Calculated properties

compound; system; theory; remark; result
B(OH)F-OSi(OH)3 + H3PO4 + H3O⁺ reaction in water (B-O cleavage, borosilicate glass cluster model); reactants plus 3 explicit H2O, preformed etchant complex conc. 1 M, associative mechanism, alt. to lowest path found; r²SCAN-D4/SMD//B3LYP-D4; this method missed its lab check; Gibbs energy barrier at 25 °C (largest rise from the reactants or any minimum reached first) 52.8 kJ/mol
Ge-O bond-breaking reaction in aqueous etching of Ge silicate by the F⁻ ion (cluster model GeF3-OSi(OH)3); extra explicit waters: 3, etchant: 1 M, mechanism: associative, path: alternative to the lowest found; r²SCAN-D4/SMD//B3LYP-D4; "this method missed its lab check; rough, as a constrained structure stands in for a saddle"; Gibbs energy barrier at 25 °C (largest rise from the reactants or any minimum reached first) 37.9 kJ/mol
neutral aqueous hydrolysis of Si(OH)2F–OSi(OH)3 (a cluster mimicking SiO2) at the Si–O bond; etchant at 1 mol/L, no additional explicit waters, associative path; r²SCAN-D4/SMD//B3LYP-D4; this method missed its lab check; "Gibbs energy barrier at 25 °C (largest rise from the reactants or any minimum reached first) 121.7 kJ/mol; log10 of the Eyring rate per bond in s⁻¹ (25 °C, in pure water) -8.5"
the aqueous oxidation of the Si-Si bond of Si(SiH3)(OH)2-SiH3 (a cluster model of silicon) by H2O2; 6 further explicit waters, etchant at 1 mol/L, multistep oxidation; LC-ωPBE-D3(BJ)/SMD//B3LYP-D4; this method missed its lab check; "Gibbs energy barrier at 25 °C (largest rise from the reactants or any minimum reached first) 110.4 kJ/mol; log10 of the Eyring rate per bond in s⁻¹ (25 °C, 1 mol/L of etchant) -6.5"
aqueous cleavage of the Si-O bond of Si(OH)3-OGe(OH)3 (a cluster model of SiGe's oxide) by HF with H3PO4; reactants plus 3 explicit H2O, preformed etchant complex conc. 1 M, associative mechanism, alt. to lowest path found; r²SCAN-D4/SMD//B3LYP-D4; this method missed its lab check; Gibbs energy barrier at 25 °C (largest rise from the reactants or any minimum reached first) 49.0 kJ/mol
oxidation of the Si-Ge linkage of the cluster SiH3-GeH3, modelling SiGe, by aqueous CH₃COOOH in the presence of HF; 3 more explicit waters, c(etchant) = 1 mol/L, etchant preassembled, oxidation in one step; r²SCAN-D4/SMD//B3LYP-D4; "this method missed its lab check; ωB97M-V's barriers for Ge and SiGe are far above those from measured etch rates"; "Gibbs energy barrier at 25 °C (largest rise from the reactants or any minimum reached first) 77.1 kJ/mol; log10 of the Eyring rate per bond in s⁻¹ (25 °C, 1 mol/L of preassociated etchant) -0.7"
HF2⁻-induced Si–Si cleavage of SiF3-SiH(SiH3)2 in water (cluster model for Si); 1 M etchant, 3 more waters treated explicitly, associative channel; ωB97M-V/C-PCM//B3LYP-D4; this method missed its lab check; "Gibbs energy barrier at 25 °C (largest rise from the reactants or any minimum reached first) 52.5 kJ/mol; log10 of the Eyring rate per bond in s⁻¹ (25 °C, 1 mol/L of etchant) 3.6"
aqueous cleavage of the Si-O bond of Si(NH2)3-OSiH3 (a cluster model of silicon oxynitride) by HO2⁻ (keeping its O-O bond); extra explicit waters: 3, etchant: 1 M, mechanism: associative, path: alternative to the lowest found; ωB97M-V/SMD//B3LYP-D4; this method missed its lab check; Gibbs energy barrier at 25 °C (largest rise from the reactants or any minimum reached first) 57.7 kJ/mol
wet-etch step in which HF2⁻(aq) cleaves the Zn-O bond of Zn(OH)(H2O)2-OZn(OH)(H2O)2 (a cluster standing in for IGZO, ITO or another oxide of In, Ga, Zn or Sn); 3 extra explicit H2O, [etchant] = 1 M, incoming ligand coordinates to the metal first; PBE0-D3(BJ)/SMD//B3LYP-D4; "this method missed its lab check; the metal has fewer neighbors than in many solids, so may react far more easily than its film; the metal may hold too few waters; ωB97M-V's barriers on metals are below measured ones; forms with a further bridge, which can be much lower, were left out"; "Gibbs energy barrier at 25 °C (largest rise from the reactants or any minimum reached first) 53.1 kJ/mol; log10 of the Eyring rate per bond in s⁻¹ (25 °C, 1 mol/L of etchant) 3.5"
Si–Ge bond oxidation reaction between SiH(GeH3)(OH)-GeH3 (cluster representation of SiGe) and the aqueous H2O2/HCl system; multi-step oxidation pathway, 3 extra explicit waters, 1 mol L⁻¹ pre-associated etchant; ωB97M-V/C-PCM//B3LYP-D4; "this method missed its lab check; ωB97M-V's barriers for Ge and SiGe are far above those from measured etch rates"; "Gibbs energy barrier at 25 °C (largest rise from the reactants or any minimum reached first) 92.5 kJ/mol; log10 of the Eyring rate per bond in s⁻¹ (25 °C, 1 mol/L of preassociated etchant) -3.4"
oxidation of the Si–Ge bond in the SiGe cluster model Si(GeH3)(OH)2-GeH3 by HO2⁻ in water; stepwise oxidative pathway, 1 M etchant, 4 added explicit waters; PBE0-D3(BJ)/SMD//B3LYP-D4; "this method missed its lab check; ωB97M-V's barriers for Ge and SiGe are far above those from measured etch rates"; "Gibbs energy barrier at 25 °C (largest rise from the reactants or any minimum reached first) 45.4 kJ/mol; log10 of the Eyring rate per bond in s⁻¹ (25 °C, 1 mol/L of etchant) 4.8"
the aqueous cleavage of the Al-N bond of Al(OH)F(H2O)-NHAl(OH)2(H2O) (a cluster model of AlN) by HCl; 3 further explicit waters, etchant at 1 mol/L, its parts already together, a path on which the metal first binds the new group; ωB97M-V/C-PCM//B3LYP-D4; "this method missed its lab check; the metal has fewer neighbors than in many solids, so may react far more easily than its film; the metal may hold too few waters; ωB97M-V's barriers on metals are below measured ones; forms with a further bridge, which can be much lower, were left out"; "Gibbs energy barrier at 25 °C (largest rise from the reactants or any minimum reached first) 92.3 kJ/mol; log10 of the Eyring rate per bond in s⁻¹ (25 °C, 1 mol/L of preassociated etchant) -3.4"
SiH3-OH + OH⁻ in water (Si-O bond cleavage); 1 M etchant, 3 more waters treated explicitly, associative channel; DLPNO-CCSD(T)/CBS//B3LYP-D4 plus ωB97M-V/SMD solvation; this method missed its lab check; "Gibbs energy barrier at 25 °C (largest rise from the reactants or any minimum reached first) 55.4 kJ/mol; log10 of the Eyring rate per bond in s⁻¹ (25 °C, 1 mol/L of etchant) 3.1"
H3PO4-assisted hydrolysis of the Si–N bond in the SiBN cluster model SiF3-NHBH2 in aqueous solution; 1 M etchant, 3 more waters treated explicitly, associative channel; r²SCAN-D4/SMD//B3LYP-D4; "this method missed its lab check; ωB97M-V's Si-N barriers are far below those from measured etch rates"; "Gibbs energy barrier at 25 °C (largest rise from the reactants or any minimum reached first) 52.2 kJ/mol; log10 of the Eyring rate per bond in s⁻¹ (25 °C, 1 mol/L of etchant) 3.6"
neutral aqueous hydrolysis of Al(OH)2(H2O)–NHAl(OH)2(H2O) (a cluster mimicking AlN) at the Al–N bond; hydrolysis in pure H₂O, 3 explicit waters in addition to the reactants; PBE0-D3(BJ)/SMD//B3LYP-D4; "this method missed its lab check; the metal has fewer neighbors than in many solids, so may react far more easily than its film; the metal may hold too few waters; ωB97M-V's barriers on metals are below measured ones; forms with a further bridge, which can be much lower, were left out"; "Gibbs energy barrier at 25 °C (largest rise from the reactants or any minimum reached first) 50.9 kJ/mol; log10 of the Eyring rate per bond in s⁻¹ (25 °C, in pure water) 3.9"
arsenic-doped silicon cluster model SiF3–AsH2 undergoing Si–As bond cleavage by HF2⁻ (aq); 1 M etchant, 3 more waters treated explicitly, associative channel; LC-ωPBE-D3(BJ)/SMD//B3LYP-D4; "this method missed its lab check; rough, as its top isn't a saddle"; "Gibbs energy barrier at 25 °C (largest rise from the reactants or any minimum reached first) 34.2 kJ/mol; log10 of the Eyring rate per bond in s⁻¹ (25 °C, 1 mol/L of etchant) 6.8"